Computed values

| formula | system | method | remark | result |
|---|---|---|---|---|
| clean RuAl(110) | surface Ru atom (bonded to 6 Al and 4 Ru, and to Cl of the adsorbate; 0.1 Å above the adsorbate-free surface's top heavy atom; one of 2 alike) beside reacted AlMeCl2 (split into CH3AlCl (on Ru) and Cl (on Al and Ru)), coverage = 1.00/nm2 | r2SCAN on r2SCAN+rVV10 geometries | other products may be lower | Bader charge on Ru in the ground state -1.54 e; Bader atomic charge q(Ru) in the core-hole final state, hole charge counted -1.40 e |
| amorphous InGaZnO4 (cooled at 270 K/ps) | Zn atom (bonded to 4 O; 1.85 Å from the defect) at an O vacancy (charge +2; the missing O was bonded to 1 In and 2 Zn; nearest metals Zn at 1.9 Å, Zn at 2.3 Å, In at 2.4 Å, Zn at 3.3 Å and In at 3.3 Å) | r2SCAN | such values missed their lab check; a learned potential made the glass | nuclear quadrupole coupling constant C_Q of ⁶⁷Zn 34.0 MHz; quadrupolar asymmetry parameter η$_Q$ 0.47 |